Simulation summary

Q: What does PBEsol give for CuInSn (P2/m) (fixed AgInSn cell)?
A: The calculated band gap is 0.0 eV.

Q: What does HSE06 give for SrOF (C2/m)?
A: The calculated band gap is 5.4 eV.

Task: estimate the GW (G0W0@PBEsol) result for ordered MgS0.5Te0.5 (I-42d).
Answer: calculated band gap 3.7 eV

Q: What does LDA give for CdHg2Te3 (Cmc21)?
A: The calculated band gap is 0.0 eV.

Q: What does LDA give for WFe3Si2 (P4/mmm) ([100] axis strained uniaxially by +1.5%)?
A: The calculated band gap is 0.0 eV.

Q: What does HSE06 give for AlNb2Mo3 (Cmmm)?
A: The calculated band gap is 0.0 eV.

Q: What does evGW0@r2SCAN give for zinc-blende ZnS ((110) in-plane biaxial strain of -2%)?
A: The calculated band gap is 3.8 eV.
Measurements on unstrained ZnS (sphalerite, F-43m) find a band gap of 3.7 eV (0 K).

Task: estimate the HSE06 result for CsGeFBr2 (P21/m).
Answer: calculated band gap 3.7 eV

Task: estimate the HSE06 result for KTlCu4Nb2S8 (Pm) ((100) in-plane biaxial strain of -2%).
Answer: calculated band gap 2.5 eV

Task: estimate the DD-r2SCANH result for SrSc2HfO6 (P-3m1).
Answer: calculated band gap 5.9 eV

Task: estimate the GLLB-SC result for Zn3Ga2Se6 (R3) (+2% uniaxial strain along [0001], other dimensions held).
Answer: calculated band gap 2.2 eV

Q: What does DSH give for CaCdC4N4S4 (C2)?
A: The calculated band gap is 5.6 eV.

Q: What does HSE06 give for PtSBr2 (P21/m) ((100) in-plane biaxial strain of +2%)?
A: The calculated band gap is 2.1 eV.

Task: estimate the HSE06+D3(BJ) result for TaMoS3Te (P3m1) (-1% biaxial strain in the (0001) plane).
Answer: calculated band gap 0.0 eV

Q: What does DD-r2SCANH give for BaSbAsO6 (P312)?
A: The calculated band gap is 6.7 eV.

Q: What does DSH give for CsRbLi2Zn2O4 (C222) (uniaxial [001] strain of +2%, laterally clamped)?
A: The calculated band gap is 5.6 eV.